Calculated properties

| compound | symmetry | case | functional | remark | result |
|---|---|---|---|---|---|
| 3C-SiC | - | migration of the Fe interstitial, q = +2 | HSE06 | At the highest saddle the closed shell isn't the lowest electronic state; If the spin changes on the way, to 4 unpaired electrons, the barrier in r2SCAN could be as low as 2.76 eV; If the spin changes on the way, to 4 unpaired electrons, the barrier in HSE06 could be as low as 2.55 eV; If the spin changes on the way, to 2 unpaired electrons, the barrier in r2SCAN in the smaller cell could be as low as 2.86 eV; this method missed its lab check | migration energy Em for 3D transport 3.53 eV |
| corundum Al2O3 | R-3c | diffusion of O-site Cl via O vacancies, q = +3 | r2SCAN | - | migration barrier for 3D percolation 2.20 eV; highest transition state energy for dopant hopping 1.13 eV |